Simulation summary

Within RPBE at r2SCAN's lattice, a pair made of Si-site P and O-site N in HfSiO4 [I4_1/amd, #141] (q = +1, point group Cs) is found to have an average distance between the defect P atom and 3 neighboring O atoms of 1.550 angstrom and a d(N–P) at the defect of 1.624 angstrom.